{"formula": "tausonite (strontium titanium oxide)", "case": "iron replacing titanium (Fe(Ti))", "xc": "DFT-HSE06", "remark": "the carriers may be the host's own; a charge may not be stable; a further charge may be stable; this method missed its lab check", "highest stable charge [e]": 2}